DFT results

phosphorus impurity replacing the silicon atom at site 3 (surrounded by 4 Ti and 2 Si) in atomic plane 1 of sample 6 of an amorphous Ti0.50(Si,Ge)0.50 contact to Si0.5Ge0.5
functional: r2SCAN (VASP, unrelaxed, k points: 4)
segregation energy ΔE_seg vs. bulk: -1.49 eV
electron Schottky barrier shift ΔφBn: -0.061 eV

Σ3(111) tungsten grain boundary with carbon segregated to interstitial site 1
functional: r2SCAN meta-GGA
average segregation energy per defect: -2.68 eV
γGB: 0.15 J/m²
grain-boundary free volume: 0.428 Å

a Σ9(221) grain boundary in Rh with B in hole 1 and N in hole 2 and S in hole 3
functional: r2SCAN meta-GGA
grain-boundary free volume: 1.32 Å
grain boundary specific resistivity: 0.823 fΩ m²

a Σ5(210) grain boundary in Cu with S for its roomy atom
functional: r2SCAN (our DFT code, on a learned potential's structure)
grain boundary specific resistivity: 0.865 fΩ m²